CdSiCTe in P3m1 was studied in PBEsol, where its density of states N(E) averaged over approximately E_F ± 0.4 eV equals 0.261 states/eV per atom.
Within PET-MAD-S 1.6 (machine-learned potential), Ge4 Mo2 Si4 Ta1 W1 in Imm2, #44 is found to have a ΔH_mix relative to WMoGe₂Si₂ (Amm2) and TaMoGe₂Si₂ (Amm2) of 1.866 meV/atom.